Simulation summary

According to RPBE//rev-vdW-DF2, the reaction CH3CH2I* → CH2CH2I* + H* on Mo(110) precovered with 1.1 PhMe per nm² (1.75 nm² cell) (remark: not checked against measurements; an adsorbed state may be short-lived) has a surface reaction energy ΔE, each adsorbate in its own cell of 0.41 eV.